Computed values

compound, symmetry, case, method, result
Ta2 W1, No. 123, "(110) slab, 6.9 Å slab", r²SCAN+rVV10, vacuum work function 4.93 eV
As1 Fe1 Li1, No. 129, "(100) slab, 5.7 Å slab", r2SCAN meta-GGA, electronic density of states near the Fermi level (within about 0.2 eV) 0.571 states/eV per atom; spin polarisation of the electronic states near the Fermi level -12.74 %; largest atomic spin magnetic moment 2.608 μ_B
zincblende HfC, -, "(110) slab, 14.3 Å slab", HSE06 hybrid DFT, ionisation energy 3.56 eV
CeNi2SiGe, I4mm, "(100) surface, 6.1 Å film", DFT (PBE), average nearest-neighbour interatomic distance 2.420 Å; film thickness t from the outermost nuclear positions 4.403 Å; closest atom–atom distance 2.204 Å